DFT results

[r2SCAN molecular dynamics] initially bare amorphous InGaZnO4, then with 0.9 HCl per nm² added, recoil ejection of Cl from the surface, 4.865 eV primary knock-on atom Cl in the topmost position, 2 Cl–Zn bonds to the slab, directed along the normal toward vacuum, 1.16 nm² cell, 0 K, one simulation (remark: the fragment may still share charge with the slab where its flight was stopped; a learned potential made the glass): Cl rise (t = 10.3 fs) = 0.52 angstrom, Cl rise (t = 22.3 fs) = 1.05 angstrom, Cl rise (t = 34.3 fs) = 1.51 angstrom, Cl rise (t = 50.8 fs) = 2.04 angstrom, Cl rise (t = 68.8 fs) = 2.52 angstrom, Cl rise (t = 89.8 fs) = 3.03 angstrom